DFT results

crystal & space group & functional & result \\
\hline
ZrCe₃Rb₃Se₈ & R3̄m & r²SCAN+rVV10 & electron mass (in the ab plane) 0.80 m_e; electron mass (along c) 2.1 m_e \\
RbKAl2Br8 & R-3 & r²SCAN+rVV10 & electron mass (in the ab plane) 0.36 m_e; electron mass (along c) 0.41 m_e \\
Os₂LiRbO₈ & C2/m & r²SCAN & electron mass (at 20° from a) 3.5 m_e; electron mass (at 20° from the normal to the ab plane) 6.7 m_e; electron mass (along b) 7.6 m_e \\
Tb₂PrNa₃Te₆ & C2/m & r²SCAN+rVV10 & electron mass (along a) 0.40 m_e; electron mass (along b) 0.40 m_e; electron mass (normal to the ab plane) 0.59 m_e \\
IrHfLi₄O₆ & C2 & r²SCAN & electron mass (at 2° from [101]) 5.9 m_e; electron mass (along b) 7.7 m_e; electron mass (at 2° from [10−1]) 20 m_e \\
V₂Eu₂BaO₈ & R3̄m & r²SCAN & electron mass (in the ab plane) 2.8 m_e; electron mass (along c) 2.1 m_e \\
C₂₈H₃₈Cl₂Cu₂N₂P₂PtS₂ & P1̄ & r²SCAN+rVV10 & electron mass (at 3° from a) 1.4 m_e; electron mass (at 3° from the normal to the ac plane) 3.3 m_e; electron mass (at 5° from c) 22 m_e \\
PuScAgS₄ & Imma & r²SCAN & electron mass (along c) 23 m_e; electron mass (along b) 31 m_e; electron mass (along a) 48 m_e \\
CuNa₂CsCl₄ & Cmcm & r²SCAN+rVV10 & electron mass (along a) 0.37 m_e; electron mass (along c) 0.45 m_e; electron mass (along b) 0.45 m_e \\
ZrCaO₃ & Cmcm & r²SCAN & electron mass (along a) 0.53 m_e; electron mass (along b) 1.0 m_e; electron mass (along c) 1.4 m_e \\
C₈H₇N₃O₂ & P1̄ & r²SCAN+rVV10 & electron mass (at 2° from a) 3.5 m_e; electron mass (at 5° from the normal to the ab plane) 7.0 m_e; electron mass (at 13° from b) 30 m_e \\
Ba4SrBr10 & I4/m & r²SCAN+rVV10 & electron mass (in the ab plane) 1.0 m_e; electron mass (along c) 0.77 m_e \\
BeSb₂O₆ & P4₂/mnm & r²SCAN & electron mass (in the ab plane) 0.34 m_e; electron mass (along c) 0.29 m_e \\
YTb₂Cs₃Se₆ & C2/m & r²SCAN+rVV10 & electron mass (along a) 0.43 m_e; electron mass (along b) 0.43 m_e; electron mass (normal to the ab plane) 0.57 m_e \\
KNaZnCl4 & P21/m & r²SCAN+rVV10 & electron mass (at 5° from c) 0.44 m_e; electron mass (along b) 0.45 m_e; electron mass (at 5° from the normal to the bc plane) 0.47 m_e \\
Cr₂NaRb₃Br₉ & P3̄m1 & r²SCAN+U+rVV10 & electron mass (in the ab plane) 0.49 m_e; electron mass (along c) 0.71 m_e \\